Formula & Symmetry & Functional & Energy difference ΔE with respect to the P41212 phase [meV/atom] \\
\hline
stishovite (silica) & P4$_2$/mnm & BKS (force field) & -107.5 \\
CO2 & P3121 & PET-OMat-S (machine-learned potential) & 97.71 \\
SnF2 & P42/mnm & SevenNet-l3i5 (machine-learned potential) & 77.85 \\